Task: estimate the r²SCAN result for R-Nb2O5 (at 300 K).
Answer: cubic anharmonic force as a percentage of the harmonic force at classical thermal displacements 14, percent of heat-carrying phonon scattering due to four-phonon processes 9 and tunnelling contribution as a percentage of thermal conductivity 4